First-principles data

formula  space group  case  theory  remark  overall reaction energy, normalized per atom removed [eV]
amorphous Al₂O₃ with 7.2×10¹⁴ F atoms/cm²  -  reaction Al* + 3 F* + 3 C2H6(g) → Al vacancy + Al(C2H5)3(g) + 3 HF(g) at a top Al atom (originally bonded to 2 O and 2 F), periodic surface cell, 1.11 nm² in area  r²SCAN+rVV10  this method missed its lab check on which materials etch; one patch of a glass that a learned potential made; the surface is metastable, as it has a lower form  9.59
AlF₃ (bulk)  R-3c  etch reaction AlF3(s) + en(g) → AlF3(en)(g) (en = ethylenediamine)  HSE06-D3(BJ)//r²SCAN+rVV10  only r2SCAN+rVV10 has a lab check's verdict  1.05
bulk HfF4  C2/c  etch reaction HfF4(s) + 2 pyridine(g) → HfF4(py)2(g) (py = pyridine)  HSE06-D3(BJ)//r²SCAN+rVV10  only r2SCAN+rVV10 has a lab check's verdict  0.26
fluorinated (111) surface of cubic bixbyite In₂O₃, 3.4 F atoms/nm²  -  reaction In* + 3 F* + 2 HCl(g) → In vacancy + InFCl2(g) + 2 HF(g) at a top In atom (originally bonded to 3 O and 3 F), periodic surface cell, 1.78 nm² in area  HSE06-D3(BJ)//r²SCAN+rVV10  r2SCAN+rVV10 missed its lab check on which materials etch  4.75
amorphous-state HfF₄  -  reaction Hf* + 4 F* + Si(CH3)3(OCH3)(g) → Hf vacancy + HfF3(OCH3)(g) + SiF(CH3)3(g) at a top Hf atom (originally bonded to 6 F), periodic surface cell, 1.39 nm² in area  rev-vdW-DF2//r²SCAN+rVV10  r2SCAN+rVV10 missed its lab check on which materials etch; one site of one small amorphous model  2.06
(0001) LaF₃ surface  -  reaction La* + 3 F* + Hacnac(g) → La vacancy + LaF2(acnac)(g) + HF(g) (acnac = 4-iminopent-2-en-2-olate) at a top La atom (originally bonded to 9 F), periodic surface cell, 1.33 nm² in area  ωB97M-V//r²SCAN+rVV10  r2SCAN+rVV10 missed its lab check on which materials etch  6.41
chlorinated m-HfO₂(-111) with 9.2 Cl/nm²  -  reaction Hf* + 4 Cl* + Hhfac(g) → Hf vacancy + HfCl3(hfac)(g) + HCl(g) at a top Hf atom (originally bonded to 4 O and 3 Cl), periodic surface cell, 1.31 nm² in area  HSE06-D3(BJ)//r²SCAN+rVV10  r2SCAN+rVV10 missed its lab check on which materials etch; includes the strain of a crowded layer; may include a rearrangement of the surface  1.72
pristine wurtzite ZnO(10-10)  -  reaction Zn* + 2 HCl(g) + en(g) → Zn vacancy holding 2 H + ZnCl2(en)(g) (en = ethylenediamine) at a top Zn atom (originally bonded to 3 O), periodic surface cell, 1.34 nm² in area  RPBE//r²SCAN+rVV10  not checked against measurements  -2.70
bulk InF3  R-3c  etch reaction InF3(s) + HCOOH(g) → InF2(HCOO)(g) + HF(g)  r²SCAN+rVV10  -  3.02